Task: estimate the DFT (r2SCAN) result for tetragonal Cs2LiDyBr6 [P4/mmm] (remark: doubtful: it includes the strain energy of another functional's geometry).
Answer: formation energy -2.16 eV/atom

Task: estimate the DFT-PBEsol result for triclinic Ta2NbB4 [P1].
Answer: formation energy -0.84 eV/atom

Q: What does hybrid DFT (HSE06) give for tetragonal ThRuSi3 [I4mm] (remark: doubtful: it includes the strain energy of another functional's geometry)?
A: The formation energy is -0.85 eV/atom.

Q: What does hybrid DFT (HSE06) give for monoclinic KYSiSe4 [P21]?
A: The formation energy is -1.40 eV/atom.

Q: What does DFT (r2SCAN) give for alpha-calcium pentafluoroaluminate [C2/c]?
A: The formation energy is -4.05 eV/atom.

Q: What does DFT (LDA) give for MnCoTe2 [P-4m2] (remark: doubtful: it includes the strain energy of another functional's geometry)?
A: The formation energy is 0.05 eV/atom.

Q: What does DFT (LDA) give for tetragonal RhPdBi4 [P4/mmm] (remark: doubtful: it includes the strain energy of another functional's geometry)?
A: The formation energy is -0.16 eV/atom.

Q: What does SCAN+rVV10 give for monoclinic Sc2Pd2Pt2Zn3 [Cm] (remark: doubtful: it includes the strain energy of another functional's geometry)?
A: The formation energy is -0.89 eV/atom.